Simulation summary

Formula & Space group & Case & Method & Remark & Conduction-band effective mass [m0] \\
\hline
CaO$_2$ & Pa-3 & - & DFT (PBEsol) & doubtful & 3.25 \\
Ga$_2$Al$_3$N$_5$ & Imm2 & +4.5% shear deformation between [001] and [100] & r2SCAN meta-GGA & - & 0.27 \\
C$_4$H$_{10}$N$_2$S$_4$ & P2$_1$/c & +3% shear deformation between [010] and [001] & r2SCAN+D3(BJ) & - & 1.32 \\
MoF$_6$ & Im-3m & at 6 GPa & MN15-L & doubtful & 4.08 \\